Simulation summary

first transition state in the aqueous cleavage of the Si-C bond of Si(OH)2F-CH3 (a cluster model of a low-k organosilicate) by two HF, 3 further explicit waters, etchant at 1 mol/L, its parts already together, associative path; at this point: Si-F forms / B3LYP-D4/C-PCM / Si–C_LG distance (LG: leaving group): 1.848 Å / imaginary frequency magnitude: 145 cm-1 / interatomic distance r(Si-F) for the developing bond: 2.261 Å / angle between the incoming and leaving groups at the reaction center: 83 degrees
amorphous SiO₂ with a surface OH density of 4.1 nm⁻², etch step (*O)2SiF2 + H(g) → (*O)SiF2• + *OH (H• breaking the Si-O back bond, from the O side; once the site has reacted with 1 HF), initial bond lengths of one Si at the site: Si–F 1.57, 1.58 Å and Si–O 1.60, 1.61 Å, 1.61 Å bond cleaved, 1.45 nm² cell / HSE06-D3(BJ)//r2SCAN+rVV10 with a ωB97M-V cluster correction (remark: not checked against measurements; one patch of a glass that a learned potential made; one site of one small amorphous model; the surface is metastable, as it has a lower form) / binding energy of the reactant to the surface (negative if bound): -0.03 eV
amorphous In-Ga oxide (In:Ga = 1:5), O atom (bonded to 2 In and 2 Ga; 3.36 Å from the defect) at an O vacancy holding one H (charge +1; as H on metal; the missing O was bonded to 1 In and 2 Ga; nearest metals Ga at 1.7 Å, In at 2.1 Å, Ga at 2.3 Å, Ga at 3.2 Å and Ga at 3.4 Å) / DFT (r2SCAN) (remark: such values missed their lab check; a learned potential made the glass) / C_Q (e²qQ/h) of ¹⁷O: 2.79 MHz / EFG asymmetry parameter η: 0.29
a-In–Ga–Zn–O with cation ratio In:Ga:Zn = 5:1:3, O atom (bonded to 3 In; 2.79 Å from the defect) at two interstitial H from a split H2 (charge 0; as one H on metal and a hydroxyl; the metals nearest to either H are Zn at 1.7 Å, Zn at 2.0 Å, In at 2.5 Å, In at 2.6 Å and In at 2.6 Å) / DFT (r2SCAN) (remark: such values missed their lab check; a learned potential made the glass) / C_Q (e²qQ/h) of ¹⁷O: 5.12 MHz / EFG asymmetry parameter η: 0.51
aluminium nitride (AlN), Hᵢ–B_Al, charge 0, spin 1/2, about Cs symmetry, nucleus: Al with 4 N at 1.89 to 1.93 Å, 3.13 Å from the atom with the most spin, mean of 2 alike / PBEsol on HSE06 geometries (remark: this charge is never the stable one; the isotropic part lacks core polarization) / isotropic hyperfine parameter a for ²⁷Al: 22.8 MHz / ²⁷Al dipolar hyperfine coupling b (A∥ = a_iso + 2b): 1.40 MHz
Ti₂CN (space group I4₁/amd, No. 141), vacancy-assisted In migration, ordered alloy, substitutional on the Ti site, paired with a Ti vacancy / optB86b-vdW on r2SCAN geometries (remark: the same calculation in r2SCAN missed its lab check) / Q at fixed vacancy concentration: 4.12 eV
interstitial oxygen near the 4H-SiC(11-20)/SiO₂ interface, 1.7 Å into the 4H-SiC from interface 2, bonded to 3 Si at charge +2, bonded to 1 C + 1 Si at charge -2 / DFT (r2SCAN) (remark: one site in one model; includes a wider rearrangement of the stack; the defect moves or rebonds away from this site; the same calculation in HSE06 missed its lab check) / effective correlation energy U (negative for negative-U behavior), charge state 0: 2.43 eV
titanium trialuminide (TiAl₃) (space group I4/mmm, No. 139), Br at a vacancy trap on the Ti sublattice, Br coordination: 3 Ti + 9 Al, one Al shifted from Al site to Ti site, includes vacancy creation, reference states: gaseous Br₂ for Br, pure element for removed Ti / r2SCAN+rVV10 on rescaled r2SCAN geometries (remark: not checked against measurements) / E_sol (no ZPE): 3.64 eV / ZPE-corrected solution energy (ZPE from r2SCAN): 3.66 eV
amorphous indium-gallium oxide (3:1 In:Ga), O atom (bonded to 3 In; 3.26 Å from the defect) at interstitial H (charge -1; as a hydroxyl; nearest metals Ga at 2.4 Å, In at 2.6 Å, In at 2.7 Å, In at 2.8 Å and In at 2.9 Å) / DFT (r2SCAN) (remark: such values missed their lab check; a learned potential made the glass; metals trap two of the electrons, and in HSE06 such forms are almost never as stable as charge +1; includes a lasting rearrangement of the glass; the sign means little, as η is near 1) / C_Q (e²qQ/h) of ¹⁷O: 4.85 MHz / EFG asymmetry parameter η: 0.95
monoclinic HfO2 (space group P21/c), Mg on Hf's site next to Ti on Hf's site, in its lowest form at each charge / hybrid DFT (HSE06) (remark: the pair may not be bound; not checked against measurements) / relaxation volume at charge -3, Fermi level at the top of the valence band: 1.6 Å3 / relaxation volume (charge state -3, electron reservoir at the CBM): 1.4 Å3
reaction of adsorbed HI with adsorbed O to give adsorbed OH and adsorbed I on the (110) surface of CoSi₂ terminated by both Co and Si / optB88-vdW//rev-vdW-DF2 (remark: not checked against measurements) / surface reaction energy ΔE, each adsorbate in its own cell: -0.57 eV
TiO₂ (amorphous), reaction Ti-O + H2S → Ti-SH + H-O of one molecule with one Ti-O bond, averaged over 2 representative bonds / PBE0-D3(BJ) on r2SCAN+rVV10 geometries (remark: barely checked against measurements; a learned potential made the glass; probably about 0.2 eV too low, to judge by coupled cluster on molecules; the search is unsure in glasses with a metal; many such bonds gave no path; the molecule may have easier ways to react; at some sites the attacked bond doesn't fully break; at some sites it includes a lasting rearrangement of the glass) / transition-state energy relative to the gas-phase molecule and pristine glass: 3.19 eV
initially clean GaAs(110) after adsorption of 8.9 H atoms per nm², removal of one surface atom as AsH3(g), 1.35 nm² supercell / RPBE//r2SCAN+rVV10 (remark: not checked against measurements; an upper bound) / minimum removal energy over the sites sampled, any ligands coming from the surface: 1.44 eV
Cl transfer to the surface (SiClF₃* → SiF₃* + Cl*) on the Si-terminated (112) slab of tetragonal WSi₂ with a preadsorbed F layer of 9.6 atoms nm⁻², supercell area of 1.24 nm² / optB88-vdW//rev-vdW-DF2 (remark: the same calculation in rev-vdW-DF2 missed its lab check on clean surfaces' barriers; the barrier may be too high, as the path starts above the reactants' lowest state; the surface itself rearranges; the layer rearranges into a higher form than its reference, and a lower one may exist; may include a further rebuilding of the surface) / transition-state energy relative to the gas-phase reactant: 1.68 eV / coverage-induced shift of the transition-state energy from its clean-surface value, both relative to the gas phase: 1.54 eV
gas-phase dissociative electron attachment e⁻ + Ti(MeCp)H3 → Ti(MeCp)H2⁻ + H / PBE0-D3(BJ)//ωB97X-D3(BJ) (remark: not checked against measurements) / thermodynamic threshold (T = 0 K): 1.37 eV
homogeneous gas reaction in which GeH₄ and BCl₃ swap ligands to yield GeH₃Cl and BHCl₂ / transition-state theory with Eckart tunneling on PBE0-D3(BJ)//ωB97X-D3(BJ) (remark: not checked against measurements) / log10 of the high-pressure-limit rate constant (cm³ molecule⁻¹ s⁻¹) at 100 °C: -26.3 / log10 of the high-pressure-limit rate constant (cm³ molecule⁻¹ s⁻¹) at 200 °C: -23.4 / log10 of the high-pressure-limit rate constant (cm³ molecule⁻¹ s⁻¹) at 300 °C: -21.5 / log10 of the high-pressure-limit rate constant (cm³ molecule⁻¹ s⁻¹) at 400 °C: -20.1
bixbyite diindium trioxide (space group Ia-3, No. 206), Fᵢ–Mo_In, energetically preferred configuration in each charge state / hybrid DFT (HSE06) (remark: the supercell may bias an open shell's anisotropy; not checked against measurements) / ΔE^f (q = +1, EF = Ev, hydrostatic, ΔV/V0 = -1.5%): 21 meV / ΔE^f (q = +1, EF = Ev, hydrostatic, ΔV/V0 = +1.5%): -18 meV / formation energy shift for q = +1 at EF = EV under -2% in-plane biaxial strain on (001), energetically preferred orientation: 45 meV / formation energy shift for q = +1 at EF = EV under +2% in-plane biaxial strain on (001), energetically preferred orientation: -28 meV / formation energy at -1% strain under [110] uniaxial stress relative to the unstrained crystal, charge state +1, energetically most favourable orientation, Fermi level at the valence band maximum: -15 meV / formation energy at +1% strain under [110] uniaxial stress relative to the unstrained crystal, charge state +1, energetically most favourable orientation, Fermi level at the valence band maximum: -41 meV
multilayer MoS₂ (layers: 5, stacking: AbA BaB AcA CbC BcB), atomic planes listed from the bottom, A/B/C for anions and a/b/c for cations / rev-vdW-DF2 (remark: not checked against measurements; this method probably binds layers somewhat too strongly) / interlayer binding energy Eb per interface: 22.72 meV/Å^2
CH₃F adsorbate on NiAl(100), Al-terminated / optB88-vdW//rev-vdW-DF2 (remark: the same calculation in rev-vdW-DF2 missed its lab check) / adsorption energy E_ads (negative = bound): -0.44 eV / formation energy taking CH₄(g), HF(g) and H₂(g) as reference states: 0.63 eV
amorphous InGaZnO₄ with 6.9 OH/nm², band of the Ga-O stretch of OH bonded to Ga (mixed with the bend of OH bonded to two Zn; the lower in wavenumber of 2 such; one mode per cell) at the reacting site before the step O-HfCl3* + H2O → O-HfCl2(OH)* + HCl (earlier: HfCl4 binds at O-H and loses Cl as HCl), 1.2 nm² surface cell / rev-vdW-DF2 (remark: one small patch, and a learned potential made the glass; other bonds also changed, which the equation doesn't show) / mean internuclear distance r of the bonds taking part in the stretch: 1.831 Å
CH₃CO_ads on rhodium (100) / r2SCAN+rVV10//rev-vdW-DF2 (remark: the same calculation in rev-vdW-DF2 missed its lab check) / formation energy taking CH₄(g), H₂O(g) and H₂(g) as reference states: 1.09 eV
F diffusion along the coincidence interface of Ru(0001) with Si-terminated 3C-SiC(111), domain-matched at 4:3 surface unit cells, 30° twist, SiC carrying strains of 1.4% and 1.4% / DFT (PBEsol) (remark: the same calculation in r2SCAN missed its lab check; an idealized interface; not relaxed in its magnetic state) / activation energy in the easiest direction minus the bulk value: -0.45 eV / Qgb,min − Q_bulk + E_seg: -3.28 eV
N on O's site with added H near the interface of amorphous Al2O3 on β-Ga2O3(-201), 3.3 Å deep, β-Ga₂O₃ side of interface 1 / hybrid DFT (HSE06) (remark: one site in one model; the passivant doesn't stay bonded at the defect; includes a wider rearrangement of the stack; an unsure charge correction; this method missed its lab check) / defect transition energy (+6/+5) measured upward from the top of the β-Ga₂O₃ valence band: 0.34 eV / defect transition energy (+5/+3) measured upward from the top of the β-Ga₂O₃ valence band: 1.13 eV
monoclinic zirconium(IV) oxide, Sc_Zr–C_O, charge 0, spin 1/2, on the O site with 3 Zr at a mean 2.09 Å, about C1 symmetry, nucleus: O with 3 Zr at 2.15 to 2.25 Å and 1 Sc at 2.21 Å, 2.66 Å from the atom with the most spin / DD-PBE0 on HSE06 geometries (remark: this charge is never the stable one) / isotropic hyperfine parameter a for ¹⁷O: -20.3 MHz / A_dip(¹⁷O) (A∥ = A_iso + 2A_dip): -6.25 MHz / ¹⁷O quadrupole coupling constant: 0.81 MHz / site spin magnetisation (Voronoi-cell integration): 0.044 electrons
NbB2 (space group P6/mmm), F migration by the interstitial mechanism / PBEsol on rescaled r2SCAN geometries (remark: not checked against measurements; the real crystal is probably full of vacancies, unlike this ideal one) / activation energy for migration in the (001) plane neglecting zero-point energy: 0.47 eV / diffusion barrier in the (001) plane with r2SCAN zero-point correction: 0.45 eV
short-circuited Pt/KNbO₃/Pt heterostructure (tetragonal P4mm film, all layers (001)-oriented), N = 16 cation planes, bottom termination NbO₂, top termination KO, fcc Pt electrodes strained into registry with the film, abrupt monodomain model, P up obtained spontaneously from P down, counting from the bottom interface / r2SCAN+rVV10 (remark: not checked against measurements) / PDOS of cation plane 1 at the Fermi level: 0.18 per eV per cation / PDOS of cation plane 2 at the Fermi level: 0.0054 per eV per cation / PDOS of cation plane 3 at the Fermi level: 0.0088 per eV per cation / PDOS of cation plane 4 at the Fermi level: 0.00014 per eV per cation / PDOS of cation plane 5 at the Fermi level: 0.00070 per eV per cation / PDOS of cation plane 6 at the Fermi level: 8.3e-06 per eV per cation
gaseous Pt(CO)(py), name: carbonyl(pyridine)platinum / ωB97M-V//ωB97X-D3(BJ) (remark: not checked against measurements) / EA_adiab: 0.73 eV
ordered In₀.₂₅Al₀.₇₅As (space group P-43m, No. 215), Si_As center, alloy with an ordered atomic arrangement / DFT (r2SCAN) / unpaired electron count at charge 0: 1 / unpaired electron count at charge -1: 0.0
amorphous indium-zinc oxide (2:1 In:Zn), O atom (of a hydroxyl; neighbours In at 2.17 Å (which has 6 O), In at 2.20 Å (6 O); H at 0.972 Å; 0.97 Å from the defect) at interstitial H (charge -1; as a hydroxyl; nearest metals In at 2.4 Å, In at 2.6 Å, Zn at 2.7 Å, Zn at 2.7 Å and In at 2.8 Å) / LAK on r2SCAN geometries (remark: such values missed their lab check; a learned potential made the glass; it may ionize in a larger cell; metals trap two of the electrons, and in HSE06 such forms are almost never as stable as charge +1) / C_Q (e²qQ/h) of ¹⁷O: -5.91 MHz / EFG asymmetry parameter η: 0.47
AlH(CH₃)₂* → AlH(CH₃)* + CH₃* on Al-terminated θ-CuAl₂(001) with 9.6 preadsorbed Cl atoms per nm², supercell area of 1.46 nm² / harmonic transition-state theory on rev-vdW-DF2 (remark: this method missed its lab check on clean surfaces' barriers; the surface itself rearranges; the layer rearranges into a higher form than its reference, and a lower one may exist; the layer has a lower arrangement that the search missed; the barrier may be too high, as the path starts above the reactants' lowest state; may include a further rebuilding of the surface) / log10(k1/s⁻¹), forward step, T = 200 °C: 0.3 / log10(k1/s⁻¹), forward step, T = 300 °C: 2.2 / log10(k1/s⁻¹), forward step, T = 400 °C: 3.5
clean, distorted cubic TaN(100) surface, C atom (bonded to H, C and 2 Co) of intact adsorbed dicobalt hexacarbonyl tert-butylacetylene, θ = 0.65 nm⁻² / r2SCAN+rVV10 (remark: the thin slab distorts; the surface is metastable, as it has a lower form; a lower magnetic state wasn't used; partly dissociated, with a bond stretched by over 18%) / d(C–H): 1.08 Å / C–C bond length: 1.32 Å / min. C-Co bond distance: 2.00 Å / C-Co bond length (max): 2.01 Å / z coordinate relative to the highest non-hydrogen atom of the slab without adsorbate: 3.6 Å
the aqueous conversion of [Pb(HSO4)(H2O)5]⁺ (roughly octahedral, singlet, ligand bound by 1 sulfuryl O, protonated at sulfuryl O) to [Pb(HSO4)(H2O)4]⁺ (square pyramidal, singlet, ligand bound by 1 sulfuryl O, protonated at sulfuryl O), balanced by liquid water; ligand, in any protonation state: sulfate / ωB97M-V/SMD//B3LYP-D4 with no outer waters (remark: not checked against measurements) / standard free energy change ΔG° at 25 °C: -13.5 kJ mol⁻¹